DFT results

Calculations on Sn2Ti6S (space group P-62m, no. 189) with r2SCAN yield a formation energy of -0.66 eV per atom.
Calculations on GeVSe3 (space group P2_1/m, no. 11) with r2SCAN+rVV10 yield a formation energy of -0.60 eV per atom.